DFT results

When PdNi3 (Pmmn) is calculated with MEAM (force field), the modulus of rigidity (Hill average) is 75.73 GPa, the Young's modulus (Voigt–Reuss–Hill average) is 200.1 GPa, the ν_VRH is 0.321, the polycrystalline longitudinal sound velocity is 5.442 km/s, the speed of sound (shear waves, polycrystal) is 2.793 km/s and the Debye temperature from elastic wave velocities is 405.9 K.

We ran PET-OMAD-S (machine-learned potential) on a neutral Si interstitial in FeB-type HfSi (Pnma) (32-atom cell, Hf-rich) and found that its formation enthalpy is 5.82 eV.

We ran r2SCAN on a strontium-for-calcium substitution in CaPtSi₃ (calcium platinum silicide) (I4mm, #107) (1 in every 5 substituted) and found that its DOS near E_F (about ±0.4 eV) is 0.270 states/eV per atom.

We ran SevenNet-l3i5 (machine-learned potential) on the (11-20) surface of w-BN (P63mc) (8.9 Å film) and found that its surface energy σ is 2.05 J/m².

When an ordered In₀.₂Ga₀.₈P(112̄0) slab (R3m, #160) (5.9-Å-thick slab) is calculated with PBEsol, the electron affinity χ is 4.98 eV.

When the (11-20) surface of K2NaCl3 (P-3m1) (6.5 Å film) is calculated with PBE, the surface energy σ is 0.26 J/m².

We ran PBEsol on the (110) surface of W2MoSi6 (I4/mmm) (4.5 Å film) and found that its ⟨d_NN⟩ is 2.521 Å, its distance between the top and bottom atomic planes of the slab is 2.602 Å and its shortest interatomic distance is 2.500 Å.

When an aluminum-for-silicon substitution in Zr₃Cu₄Si₂ (zirconium copper silicide) (P31m, #157) (1 in every 6 substituted) is calculated with PBE, the unit-cell parameter a is 6.403 Å, the cell parameter along the c axis is 4.009 Å, the ⟨d⟩ from the doped site to its 3 NNs is 2.489 Å and the relative change in volume per atom is 0.882 %.

We ran PBEsol on a neutral oxygen monovacancy (next to 6 Li and 1 Ti) in Li₈TiO₆ (lithium titanium oxide) (P6₃cm, #185) (30 atoms per supercell) and found that its average outward breathing displacement of the defect's nearest neighbours is 0.112 Å and its maximum displacement of a host atom from its unrelaxed position is 0.138 Å.

When a two-dimensional (2D) nanosheet of CdPbO₂ (cadmium lead oxide) (P4mm, #99) (thickness 1 layer) is calculated with LDA (remark: doubtful: it includes the strain energy of another functional's geometry), the enthalpy of formation is -0.99 eV per atom.

We ran PBE on a (100) slab of WTaSi₄ (tungsten tantalum silicide) (Cmmm, #65) (9.2-Å-thick slab) and found that its ⟨d_NN⟩ is 2.592 Å, its distance between the top and bottom atomic planes of the slab is 7.091 Å and its shortest interatomic distance is 2.508 Å.

We ran LAK on a tantalum-for-zirconium substitution in C15 Zn₂Zr (1 in every 8 substituted) (remark: doubtful) and found that its DOS near E_F (about ±0.4 eV) is 0.842 states/eV per atom.